Computed values

IrNi2Cu2 (R-3m) was studied in revPBE, where its DOS within ~0.2 eV of E_F equals 1.141 states/eV per atom.

In2CeAs2 (P-3m1) (fixed Li2CeAs2 cell) was studied in PBEsol, where its DOS within ~0.2 eV of E_F equals 1.020 states/eV per atom.

Ge2SbGaTe5 (P3m1) (ε_biax = +0.8% in the (0001) plane) was studied in LDA, where its DOS within ~0.2 eV of E_F equals 0.277 states/eV per atom.

R8 germanium was studied in LDA (remark: doubtful), where its DOS within ~0.2 eV of E_F equals 0.126 states/eV per atom.

Within LAK, Fe4C (Pm-3m) (fixed Fe4N cell) is found to have a DOS within ~0.2 eV of E_F of 0.588 states/eV per atom, a spin polarisation near the Fermi level of -63.49 % and a maximum local spin moment of 3.130 Bohr magnetons.

Within PBE, ordered Sn0.5Ge0.5 (F-43m) (under uniaxial strain of +1% in the [111] direction, other dimensions fixed) is found to have a DOS within ~0.2 eV of E_F of 0.064 states/eV per atom, an energy relative to the unstrained structure of 0.686 meV per atom and a uniaxial stress (+ tensile, − compressive) of 0.859 GPa.

Pt4GeSi3 (Pm) (-1.2% biaxial strain in the (100) plane) was studied in PBE, where its DOS within ~0.2 eV of E_F equals 0.248 states/eV per atom, its energy relative to the unstrained structure equals 3.557 meV per atom and its ⟨σ_∥⟩ (tension positive) equals -2.916 GPa.

ordered TiSi0.5Ge0.5 (Pmmm) was studied in PBE, where its DOS within ~0.2 eV of E_F equals 0.616 states/eV per atom.

Nb2S2SeTe (P3m1) (on the lattice of Mo2S2SeTe) was studied in PBE+D3(BJ), where its DOS within ~0.2 eV of E_F equals 1.094 states/eV per atom.

Within PBE, delta-hafnium(III) nitride is found to have a DOS within ~0.2 eV of E_F of 0.302 states/eV per atom and a Fermi velocity averaged over the Fermi surface of 10.97 10⁵ m/s.

TiNbMo2N4 (Cm) was studied in r2SCAN, where its DOS within ~0.2 eV of E_F equals 0.421 states/eV per atom.

HoFe2Sn2 (I4/mmm) was studied in PBEsol+U, where its DOS within ~0.2 eV of E_F equals 0.702 states/eV per atom, its spin polarisation near the Fermi level equals -28.45 % and its maximum local spin moment equals 4.087 Bohr magnetons.

Within PBE, TaGaP (P-62m) (+1.5% [0001] uniaxial strain) is found to have a DOS within ~0.2 eV of E_F of 0.483 states/eV per atom, an energy relative to the unstrained structure of 1.260 meV per atom and a uniaxial stress (+ tensile, − compressive) of 1.728 GPa.

Ru2Cu (Fm-3m) was studied in MS2, where its DOS within ~0.2 eV of E_F equals 1.409 states/eV per atom and its Fermi velocity averaged over the Fermi surface equals 3.540 10⁵ m/s.

AuAlNBr (R3m) was studied in r2SCAN+rVV10, where its DOS within ~0.2 eV of E_F equals 0.421 states/eV per atom and its Fermi velocity averaged over the Fermi surface equals 2.966 10⁵ m/s.

C40 TaSi2 (P6422) (-0.75% biaxial strain in the (11-20) plane) was studied in PBE, where its DOS within ~0.2 eV of E_F equals 0.323 states/eV per atom.